First-principles data

crystal	space group	system	theory	result
caesium zirconium chloride	P-3m1	uniaxial strain ε = +0.5% along [1-100]	PBEsol	energy relative to the unstrained cell 0.056 meV/atom; uniaxial stress, positive in tension 0.118 GPa
Hf2SnSSe5	Cm	uniaxial strain ε = +3% along [010]	vdW-DF2	energy relative to the unstrained cell 6.070 meV/atom; uniaxial stress, positive in tension 2.283 GPa
plumbic oxide	C2/m	uniaxial strain ε = +2% along [010]	PET-OMat-S (machine-learned potential)	energy relative to the unstrained cell 2.721 meV/atom; uniaxial stress, positive in tension 2.834 GPa
ordered Sn0.6Ge0.2Si0.2	R3m	sheared by +5.4% between the [1-100] and [0001] axes	r²SCAN	energy relative to the unstrained cell 7.771 meV/atom; shear stress 1.527 GPa
Ga2AlN3	I-4m2	-2.25% biaxial strain parallel to (110), zero out-of-plane strain	mBEEF	energy relative to the unstrained cell 19.93 meV/atom; mean in-plane stress, positive in tension -12.14 GPa
ordered Mg0.75Hg0.25Se	P-43m	(111) in-plane biaxial strain of +2.4%	PET-MAD-S 1.6 (machine-learned potential)	energy relative to the unstrained cell 8.349 meV/atom; mean in-plane stress, positive in tension 2.006 GPa
Rb3NaAuICl2	Pm	sheared by +1.5% between the [100] and [010] axes	r²SCAN	energy relative to the unstrained cell 0.153 meV/atom; shear stress 0.088 GPa
gamma-TeO2	P212121	+4.5% shear strain between [010] and [001]	N12	energy relative to the unstrained cell 4.225 meV/atom; shear stress 1.898 GPa
ordered Si0.25Ge0.75	R3m	+3% biaxial strain parallel to (0001), zero out-of-plane strain	Tersoff (force field)	energy relative to the unstrained cell 23.77 meV/atom; mean in-plane stress, positive in tension 5.416 GPa
SrThCl6	R-3	+2.25% shear strain between [11-20] and [0001]	MS0	energy relative to the unstrained cell 0.576 meV/atom; shear stress 0.246 GPa
ordered Mg0.4Zn0.6O	I4/mmm	(001) in-plane biaxial strain of +3%	PBEsol	energy relative to the unstrained cell 12.53 meV/atom; mean in-plane stress, positive in tension 6.684 GPa
delafossite LaCuO2	R-3m	uniaxial strain ε = +1% along [11-20]	LDA	energy relative to the unstrained cell 0.674 meV/atom; uniaxial stress, positive in tension 1.255 GPa
Na2TiTeO6	R3	(0001) in-plane biaxial strain of -1.6%	PBEsol	energy relative to the unstrained cell 5.732 meV/atom; mean in-plane stress, positive in tension -4.662 GPa
cubic dimagnesium silicide	-	(111) in-plane biaxial strain of -1%	SevenNet-0 (machine-learned potential)	energy relative to the unstrained cell 1.296 meV/atom; mean in-plane stress, positive in tension -0.983 GPa
CsAuCdSe2	Cmme	+1.5% biaxial strain parallel to (001), zero out-of-plane strain	PBEsol	energy relative to the unstrained cell 1.654 meV/atom; mean in-plane stress, positive in tension 0.563 GPa
GaAl3P2Bi2	R3m	(0001) in-plane biaxial strain of +0.75%	PBEsol+D3(BJ)	energy relative to the unstrained cell 1.074 meV/atom; mean in-plane stress, positive in tension 0.875 GPa